BaTl$_{2}$Mo$_{2}$O$_{8}$ (R$\bar{3}$m) | SG4 | computed band-gap energy: 3.52 eV
MnNiSn (F$\bar{4}$3m) | MS-B86bl | computed band-gap energy: 0.00 eV
SrZnOTe (P63mc), (11-20) surface, 6.2 Å film | N12 | computed band-gap energy: 2.40 eV
MgPd$_{3}$P, (010) surface slab, slab thickness of about 8 Å, indexed in the ordered cell, Mg atoms nearest the surface replaced with Zn | DFT-PBEsol | computed band-gap energy: 0.00 eV